When Sn$_2$AuLi (#164) (-1.5% strain along [0001], no Poisson relaxation) is calculated with TPSS, the DOS near E$_F$ (about ±0.2 eV) is 0.351 states/eV per atom, the ⟨v$_F$⟩ is 9.874 10⁵ m/s and the uniaxial normal stress (compression negative) is -0.925 GPa.
We ran PBEsol on α-MoSi$_2$ (P = 4 GPa) and found that its DOS near E$_F$ (about ±0.2 eV) is 0.085 states/eV per atom.
When Hf2TiN3 (Immm) is calculated with PBE, the DOS near E$_F$ (about ±0.2 eV) is 0.387 states/eV per atom.
We ran PBEsol on Al$_2$SrSi$_2$ (#164) (uniaxial [0001] strain of +2%) and found that its DOS near E$_F$ (about ±0.2 eV) is 0.142 states/eV per atom, its energy relative to the unstrained structure is 2.421 meV atom⁻¹ and its uniaxial normal stress (compression negative) is 1.797 GPa.
We ran PBE on TaVC$_2$ (#166) and found that its DOS near E$_F$ (about ±0.2 eV) is 0.423 states/eV per atom and its ⟨v$_F$⟩ is 4.760 10⁵ m/s.
When SnMoS4 (P3m1) (at 8 GPa) is calculated with LDA, the DOS near E$_F$ (about ±0.2 eV) is 0.182 states/eV per atom.
When AgCa (#63) ((001)-plane biaxial strain: +1%, cell clamped out of plane) is calculated with PBE+D3, the DOS near E$_F$ (about ±0.2 eV) is 0.587 states/eV per atom and the ⟨v$_F$⟩ is 5.570 10⁵ m/s.
When Ti2Ru3Al3 (P-4m2) (+1.6% biaxial strain in the (100) plane) is calculated with PBE, the DOS near E$_F$ (about ±0.2 eV) is 0.520 states/eV per atom, the energy relative to the unstrained structure is 2.657 meV atom⁻¹ and the average in-plane stress (tensile positive) is 1.845 GPa.